| crystal | symmetry | method | formation enthalpy [eV/atom] |
|---|---|---|---|
| LiOH·3H2O | P63, #173 | r2SCAN+D4 | -1.19 |